{"formula": "gas-phase DEA reaction ZrF₂Cl₂ + e⁻ → ZrF₂Cl + Cl⁻", "xc": "PBE0-D3(BJ)//ωB97X-D3(BJ)", "remark": "not checked against measurements", "E_th (thermochemical, 0 K) [eV]": 1.45}
{"formula": "the reaction NH2* + O* → NH* + OH* on Al/Ir-terminated IrAl(110)", "xc": "r2SCAN+rVV10//rev-vdW-DF2", "remark": "not checked against measurements", "ΔE of reaction with adsorbates at infinite separation [eV]": 0.16}
{"formula": "β-silicon nitride", "case": "C_Si-Mg_Si associate, charge -1, C1 symmetry, atom: the defect's C, with 3 N as neighbours", "xc": "r²SCAN", "remark": "further local modes may be missing", "on-site force constant along the stiffest axis (all other atoms fixed) [eV/Å²]": 63.3, "on-site IFC (intermediate axis, other atoms fixed) [eV/Å²]": 45.7, "on-site IFC (softest axis, other atoms fixed) [eV/Å²]": 17.8}
{"formula": "clean NiSi(010) (Pnma setting, b the shortest axis)", "case": "Si atom (in CH3Cl2Si; bonded to C and 2 Cl, and to Si of the surface) of reacted SiMeCl3 (split into CH3Cl2Si (on Ni and Si) and Cl (on Si)), adsorption density 0.89 nm⁻²", "xc": "PBEsol ΔSCF on r2SCAN+rVV10 geometries", "remark": "not checked against measurements; the thin slab distorts; the surface is metastable, as it has a lower form; other products may be lower", "core-level Si 2p3/2 binding-energy shift (relative to Si bonded to C and 3 Cl in gaseous SiMeCl3, after adding the adsorbate-free surface's work function) [eV]": -2.96}
{"formula": "amorphous In-Ga-Zn oxide (In:Ga:Zn = 2:1:1)", "case": "O atom (bonded to 2 In and 1 Ga; to 2 In, 1 Ga and 1 Zn without the defect; 3.11 Å from the defect) at an O vacancy holding one H (charge -1; as H on metal; the missing O was bonded to 2 Ga and 1 Zn; nearest metals Ga at 1.7 Å, Ga at 1.9 Å, Zn at 2.4 Å, Ga at 2.6 Å and Ga at 3.7 Å)", "xc": "r²SCAN", "remark": "not checked against measurements; a learned potential made the glass; the structure isn't a minimum in HSE06; metals trap two of the electrons, and in HSE06 such forms are almost never as stable as charge +1; without the cell's charged background, about 0.2 eV higher per unit of positive charge; with the core hole its sign may differ", "ΔE_B(O 1s, initial state) with respect to the pristine-film O average [eV]": -0.03, "initial-state O 1s core-level shift (CLS) from the same atom's binding energy in the pristine structure [eV]": -0.29}
{"formula": "gas-phase reaction ReBr(CO)5 → Re(CO)5 + Br", "xc": "CCSD(T)//PBE0-D3(BJ)", "bond dissociation enthalpy (BDE) at 298 K [kJ mol⁻¹]": 319.1}
{"formula": "fcc Al(111) / L12 Al3Sc(111) junction", "case": "from bottom to top, 4:1 cell coincidence, strain no more than 1.2%, close-packed rows aligned", "xc": "r2SCAN + Landauer transport", "remark": "this method missed its lab check on sharp joins of pure metals; an idealized interface", "specific resistance [fΩ m²]": 0.854, "1 − T̄ for electrons incident from the lower Al (T̄ = mean transmission probability) [%]": 65.6, "mean reflection probability, electrons incident from upper Al₃Sc [%]": 14.5, "area-normalized Landauer conductance [×10¹⁵ S/m²]": 0.4687}
{"formula": "oxygen vacancy in amorphous indium–gallium oxide (In:Ga atomic ratio 1:1)", "case": "structure 2, 180 atoms per cell", "xc": "HSE06 (relaxed in HSE06)", "remark": "a learned potential made the glass; not checked against measurements; the RPA puts such levels lower in energy; corrected for the glass's own relaxation", "(+2/0) charge transition level below the conduction band minimum, between the most stable site of each charge state [eV]": -0.15}
{"formula": "gaseous Zn(NEt2)2", "case": "name: bis(diethylamido)zinc", "xc": "PBE0-D3(BJ)//ωB97X-D3(BJ)", "remark": "not checked against measurements; the ion is at best metastable", "adiabatic electron affinity [eV]": -0.20, "vertical detachment energy of the anion [eV]": 1.02}
{"formula": "the reaction CoH(PF3)2* → Co(PF3)2* + H* on Co/Si-terminated CoSi(100)", "xc": "harmonic transition-state theory on RPBE//rev-vdW-DF2", "remark": "a bond is so stretched that an adsorbate may be little more than its pieces", "log10(k_rev/s⁻¹) at 300 °C, per site at unit coverages": 10.1}
{"formula": "water attack on cluster-modeled SiGe (GeH(GeH₃)(SiH₃)-SiH₃) with Ge-Si bond rupture in aqueous solution", "case": "direct reaction in pure water with 3 more waters included explicitly, no intermediate adduct", "xc": "ωB97M-V/C-PCM//B3LYP-D4", "remark": "this method missed its lab check; the change with temperature is unreliable; ωB97M-V's barriers for Ge and SiGe are far above those from measured etch rates", "log10 k (Eyring, per bond, k in s⁻¹, 80 °C, pure water)": -19.4, "log10 k (Eyring, per bond, k in s⁻¹, 160 °C, pure water)": -14.7}
{"formula": "non-crystalline In-Zn oxide of metal composition In:Zn = 1:5", "case": "In atom (bonded to 5 O at 2.09 to 2.26 Å), sample 2, generated by quenching, no defect introduced", "xc": "r²SCAN", "remark": "such values missed their lab check, which had only other elements; a learned potential made the glass; the sign means little, as η is near 1", "¹¹⁵In C_Q [MHz]": 174, "quadrupole asymmetry parameter η": 0.90}
{"formula": "amorphous In-Zn oxide (In:Zn = 2:1)", "case": "In atom (neighbours O at 2.01, 2.06, 2.12, 2.25 and 2.29 Å; nearest metal Zn at 3.02 Å; 2.56 Å from the defect) at interstitial H (charge +1; as a hydroxyl; nearest metals Zn at 2.3 Å, In at 2.6 Å, In at 2.7 Å, In at 2.8 Å and In at 2.8 Å)", "xc": "HSE06 ΔSCF on r2SCAN geometries", "remark": "not checked against measurements; a learned potential made the glass; without the cell's charged background, about 0.2 eV higher per unit of positive charge", "ΔBE(In 3d) relative to the In mean in the defect-free film [eV]": 0.02}
{"formula": "clean Ru(0001)", "case": "reaction [C2H3N3]* + Ru(tmm)(CO)3 → [C2H3N3]Ru(tmm)(CO)2* + CO (Ru(tmm)(CO)3 = tricarbonyl(trimethylenemethane)ruthenium) at a full inhibitor layer of 1,2,4-triazole (bound by triazole → C2H3N3*; 3.8 per nm²), less one molecule per cell,, lateral cell area: 1.57 nm²", "xc": "rev-vdW-DF2//r2SCAN+rVV10", "remark": "not checked against measurements", "reaction energy before product desorption, relative to the separated reactants [eV]": -2.85}
{"formula": "gas-phase dissociative ionization e⁻ + HfCl4(thf) → HfCl3(thf) + Cl⁺ + 2 e⁻", "case": "thf: tetrahydrofuran", "xc": "PBE0-D3(BJ)//ωB97X-D3(BJ)", "remark": "not checked against measurements", "E_th (thermochemical, 0 K) [eV]": 18.08}
{"formula": "AlAs", "sg": "F-43m", "case": "slip by 1/2[1-10] on (110)", "xc": "r²SCAN", "slip vector magnitude [angstrom]": 4.016}
{"formula": "antipolar orthorhombic ZrO₂ (space group Pbca) in which gadolinium and cerium substitute for 6.25% and 3.12% of the cations, respectively, and 1.56% of the oxygen sites are left empty to compensate", "case": "relaxed lattice parameters and positions (zero stress), one Zr₂₉Gd₂CeO₆₃ SQS, no configurational averaging", "xc": "r2SCAN+rVV10", "volume per cation [Å3]": 34.42}
{"formula": "zinc blende Zn0.67Mg0.33O with Na on 4.17% of the cation sites and compensating vacancies on 2.08% of the O sites", "case": "stress-free, one quasi-random Zn30Mg16Na2O47 cell", "xc": "PBEsol", "remark": "the same calculation in HSE06 missed its lab check", "calculated energy band gap (counting any defect levels) [eV]": 1.2}
{"formula": "Al in place of Hf paired with a vacancy of O at the 180° domain wall on (010) in polar orthorhombic (Pca21) HfO2", "case": "with the tetragonal pattern reversed and the polar layers in register, which is locally Pbca, charge +1, defect at (0, 0, 0) and (0.25, -0.25, -0.25) of the non-polar parent's cell, 3-fold O site, one defect per 53 Å² of wall, wall moving with oxygen crossing the cation plane", "xc": "r2SCAN on r2SCAN+rVV10 geometries", "remark": "not checked against measurements", "clean-wall barrier for an equal wall area [eV]": 0.856}
{"formula": "bulk ZnF₂ crystal", "sg": "P42/mnm", "case": "etch reaction ZnF2(s) + 2 Hacac(g) → Zn(acac)2(g) + 2 HF(g)", "xc": "ωB97M-V//r2SCAN+rVV10", "remark": "only r2SCAN+rVV10 has a lab check's verdict", "overall ΔE per removed atom [eV]": 1.56}
{"formula": "t-hafnia", "case": "point defect Niᵢ", "xc": "r²SCAN", "remark": "this charge state isn't settled", "Bader charge of the Ni atom in charge state +4 [e]": 1.46}
{"formula": "uncovered W(110) vs. NH₂/NH-terminated amorphous Si₃N₄ (4.3 and 4.3 per nm² respectively)", "case": "initial uptake of tricarbonyl(cycloheptatriene)molybdenum after the inhibitor acetic acid (100 Pa; a full layer wherever it stays), P_prec = 10 Pa", "xc": "transition-state theory on rev-vdW-DF2//r2SCAN+rVV10 (no better than guessing on published processes)", "remark": "this method missed its lab check on sticking probabilities; first steps on ideal surfaces, not a film's selectivity; one patch of a glass that a learned potential made; the slab has a lower form; this approach missed its lab check on selectivity; uptake on Si3N4 is rough; uptake on W(110) is rough", "log10 of the W(110)/Si₃N₄ uptake rate ratio at 150 °C": -3.8, "log10 of the W(110)/Si₃N₄ uptake rate ratio at 250 °C": -3.8, "log10 of the W(110)/Si₃N₄ uptake rate ratio at 350 °C": -3.8}
{"formula": "PF₃ adsorbed on the Si-terminated (112) surface of tetragonal MoSi₂ precovered with Si at 15.7 nm⁻²", "case": "simulation cell of 1.65 nm² in the surface plane", "xc": "rev-vdW-DF2", "remark": "the search may have missed a lower arrangement of the layer; the layer is metastable", "shortest P–Si bond length between adsorbate and surface [angstrom]": 2.33, "length of the longest F-P bond within the adsorbed species [angstrom]": 1.71}
{"formula": "interstitial F in amorphous In-Ga-Zn oxide (In:Ga:Zn = 5:1:3)", "case": "mean over sites, Fermi level at the conduction band minimum, against ½F2", "xc": "HSE06", "remark": "a learned potential made the glass; not checked against measurements", "energy of formation for charge state -1 [eV]": -2.81}
{"formula": "1,3-dimethylimidazol-2-ylidene adsorbed on hydroxylated α-Al2O3(0001), with 15.3 bridging OH per nm²", "case": "coverage 0.73 per nm², intact", "xc": "r2SCAN+rVV10", "remark": "not checked against measurements", "energy of adsorption, negative when adsorption is favorable [eV]": -0.90}
{"formula": "non-polar orthorhombic (Pbcn) HfO2 with Zr on 50% of the cation sites, with the dopants filling adjacent cation planes in turn, normal to the polar phase's b axis", "case": "σ = 0, Hf₁₆Zr₁₆O₆₄ supercell", "xc": "r²SCAN", "remark": "not checked against measurements", "energy referenced to the polar Pca21 structure [meV per formula unit]": 46.0}
{"formula": "freestanding HfO₂ membrane with (-111) faces and 6 cation layers, derived from the monoclinic P21/c polymorph", "case": "bare, doped with 1 Y for Hf and 1 interstitial H per 44 Å² cell, dopants in the outermost cation layer", "xc": "LDA on r2SCAN+rVV10 geometries", "remark": "the same calculation in r2SCAN+rVV10 missed its lab check", "E_seg (vs. film center, negative = favorable) [eV per Y]": -1.714}
{"formula": "gas-phase dissociation AlCl3(py)⁻ → AlCl2(py)⁻ (as loosely held pieces) + Cl", "case": "py: pyridine", "xc": "ωB97M-V//ωB97X-D3(BJ)", "remark": "not checked against measurements; a ground state's spin is unsure", "0 K dissociation energy [eV]": 5.32}
{"formula": "alpha-arsenic selenide", "case": "point defect N_Se, Wyckoff site 4e with 2 As neighbors at an average distance of 2.41 Å, under the growth conditions most favorable to the defect, Δμ_N = -1.03 eV and Δμ_Se = -0.23 eV relative to the elemental phases", "xc": "r2SCAN+rVV10 with HSE06 band edges", "remark": "not checked against measurements", "ΔE_f(q = +1) with the Fermi energy at the VBM [eV]": 2.54, "ΔE_f(q = -1) with the Fermi energy at the VBM [eV]": 3.43, "formation energy for E_F in the middle of the band gap [eV]": 2.43}
{"formula": "reduced-density amorphous InGaZnO₄ (ρ = 5.53 g cm⁻³)", "case": "Zn atom (neighbours O at 1.99, 2.00, 2.09, 2.11 and 2.11 Å; nearest metal Zn at 3.01 Å; 6.3 Å from the defect) at an O vacancy (charge +1; the missing O was bonded to 3 In and 1 Ga; nearest metals Ga at 2.2 Å, In at 2.3 Å, In at 2.4 Å, In at 2.8 Å and In at 3.0 Å)", "xc": "LAK on r2SCAN geometries", "remark": "not checked against measurements; a learned potential made the glass; the isotropic part lacks core polarization; this form is never the stable one in HSE06", "isotropic ⁶⁷Zn hyperfine coupling constant [MHz]": 8.5, "principal value of A(⁶⁷Zn) with the smallest magnitude [MHz]": 5.9, "⁶⁷Zn hyperfine tensor eigenvalue of second-largest magnitude [MHz]": 8.2, "⁶⁷Zn hyperfine principal value (largest in magnitude) [MHz]": 11.5}
{"formula": "rock salt GaN with Ca on 4.17% of the cation sites and Si on 4.17% of the cation sites", "case": "stress-free, one quasi-random Ga44Ca2Si2N48 cell", "xc": "r2SCAN+rVV10", "volume per cation [Å3]": 18.92}
{"formula": "isolated neutral Sc–Rh atom pair", "case": "zero of energy at infinitely separated atoms, lowest electronic state obtained", "xc": "scalar-relativistic PBE0", "remark": "not checked against measurements", "pair potential V(r) at r = 1.2 Å [eV]": 34.85, "pair potential V(r) at r = 1.3 Å [eV]": 18.61, "pair potential V(r) at r = 1.4 Å [eV]": 8.562, "pair potential V(r) at r = 1.5 Å [eV]": 2.502, "pair potential V(r) at r = 1.6 Å [eV]": -1.024, "pair potential V(r) at r = 1.8 Å [eV]": -3.936}